DFT results

GGA-PBEsol predicts that C2TaTi3 [No. 194] has a volume of 13 Å³/atom.
GGA-PBEsol predicts that InN4ScY2 [No. 8] (remark: doubtful) has a static permittivity of 57.